PBE+D3(BJ) gives In2SeS (R3m) a min. optical phonon freq. at Γ (imag. as negative) of 41.51 cm⁻¹.

r²SCAN+D3(BJ) predicts that ordered Mg0.25Zn0.75O (Amm2, #38) (uniaxially strained by -2.4% along [010]) has a strain energy of 2.466 meV/atom and a σ (uniaxial, tension positive) of -2.845 GPa.

Experimentally, MnS (α, Fm-3m) at ambient pressure has an ordered moment of 5 μB (for Mn, 4.2 K). r2SCAN gives manganese sulfide (P4/nmm, #129) (at a pressure of 2 GPa) a mean density of states in a window of roughly ±0.2 eV centred on EF of 0.457 states/eV per atom, a mean Fermi velocity ⟨vF⟩ of 3.440 10⁵ m/s, a near-EF spin polarization of -9.01 % and a highest spin moment of any atom of 1.596 μ_B.

optB88-vdW gives WPtSe4 (tungsten platinum selenide) (P2/m, #10) (at a pressure of 1.5 GPa) a theoretical band gap of 0.00 eV.